Compound; Symmetry; Case; Functional; Remark; Specific surface energy [J m-2]
Ca2ZnNAs; P21/m; (100) surface, 6.3 Å film; GGA-PBEsol; -; 0.8
Zr4GeC2S(11-20) slab; No. 187; 8.4-Å-thick slab; rMS-RPBEl; doubtful: it includes the strain energy of another functional's geometry; 2.0
CaRhP; P213; (001) surface, 9.2 Å film; SevenNet-0 (machine-learned potential); -; 1.0
La3Ru2Cu4(110) slab; No. 12; 7.8-Å-thick slab; GGA-PBEsol; -; 1.2
YScAg4(100) slab; No. 65; 5.1-Å-thick slab; r²SCAN; -; 1.1
Co3Al; P-6m2; (11-20) surface, 3.8 Å film; GGA-PBEsol; -; 2.5
AgInSn3(001) slab; No. 12; 17.4-Å-thick slab; SevenNet-0 (machine-learned potential); -; 0.3
ScZr8; I4/mmm; (001) surface, 8.8 Å film; GGA-PBEsol; -; 1.5
Li2CaBr4(110) slab; No. 12; 16.2-Å-thick slab; DFT-LDA; doubtful: it includes the strain energy of another functional's geometry; 0.3
Cd3Zn2SSe4(11-20) slab; No. 160; 6.2-Å-thick slab; HSE; -; 0.3
TlGeSbBr6(11-20) slab; No. 149; 14.3-Å-thick slab; N12; doubtful: it includes the strain energy of another functional's geometry; 0.0
Ba2O(100) slab; No. 129; 10.1-Å-thick slab; AM05; doubtful: it includes the strain energy of another functional's geometry; 0.4
MgCu2SiSe3Te(010) slab; No. 8; 12.2-Å-thick slab; HISS; doubtful: it includes the strain energy of another functional's geometry; 0.5
Au3Cu(11-20) slab; No. 166; 8.5-Å-thick slab; BEEF-vdW; doubtful: it includes the strain energy of another functional's geometry; 1.0
CrFeSi; F-43m; (110) surface, 5.6 Å film; TM; doubtful; 3.1
Ga3Al2P3Sb2(100) slab; No. 44; 4.0-Å-thick slab; r²SCAN; -; 0.6